Calculated properties

[r2SCAN meta-GGA] hexagonal Ir6Ta7B8 (space group P6/m, #175), Mössbauer hyperfine parameters of 193Ir: isomeric shift of iridium referred to Ir metal = 0.38 mm/s
[r2SCAN meta-GGA] tetragonal Ga4V2Mg (space group I4/mmm, #139): B_0 = 100 GPa
[r2SCAN+U+rVV10] CrRe2O8 (space group C2/m): m_h* along b = 5.0 mₑ, hole mass along the a-axis = 5.2 mₑ
[r2SCAN meta-GGA] orthorhombic CuErPbS3 (space group Cmcm, #63): minimum copper–sulfur bond distance d_min = 2.31 Å, minimum erbium–sulfur bond distance d_min = 2.71 Å, minimum lead–sulfur bond distance d_min = 3.02 Å